[optB88-vdW] ordered MoS0.5Se1.5 (space group #8), two-dimensional structure, 3-layer stack: energy of cleavage = 0.47 J/m^2
[PBE0@PBE] β-TaNO (0 0 1), t_film = 5.2 Å: ionization energy = 7.49 eV
[r2SCAN meta-GGA] scandium manganese aluminum carbide (ScMn2AlC) (space group #123): total magnetic moment per atom = 1.48 μB per atom
[GGA-PBEsol] beta-Si3N4 (0001) (space group #176), t_film = 5.8 Å: ionization energy = 6.22 eV